SevenNet-l3i5 (machine-learned potential) predicts that Pt₄W (space group I4/m) has a shear modulus (Hill average) of 82.99 GPa, a Young's modulus (Hill average) of 227.1 GPa, an elastic constant C11 of 378.6 GPa, an elastic constant C12 of 230.2 GPa, an elastic constant C13 of 249.0 GPa and an elastic constant C33 of 367.7 GPa.
PET-OMAD-S (machine-learned potential) predicts that PtIr₂Zr (space group P4/mmm) has a formation energy of -0.8 eV/atom.
PET-OMat-S (machine-learned potential) gives Ga₄Cu₃PdBa₂ (space group P4̄m2) (remark: doubtful: it relaxed to a cell whose proportions differ from the given one's by over 8%) a volume of 21 Å³/atom.
DFT-LDA predicts that NiBaS₂O₈ (space group R3̄) (lattice parameters set to BaNiSe₂O₈ values) has a largest spin moment on one atom of 1.623 μB.
HSE06+D3(BJ) gives SnTiSSe₃ (space group Cm) ((100) in-plane biaxial strain of +1%) a density of states within about 0.2 eV of the Fermi level of 0.105 states/eV per atom.
r2SCAN meta-GGA gives MoTi₂Ge₆ (space group C222) ((001) in-plane biaxial strain of +1%) a volume of 16 Å³/atom.
DFT-LDA predicts that Hf2Zr2S5Te3 (space group Pm) (-3.6% uniaxial strain along [001]) has a density of states within about 0.4 eV of the Fermi level of 0.196 states/eV per atom.
PBEsol+DMFT predicts that V₃HfO₆ (space group R3̄) ((0001) in-plane biaxial strain of -0.8%) has a largest lasting moment of a d shell in the paramagnet of 0.000 μB and a largest instantaneous moment of a d shell of 1.619 μB.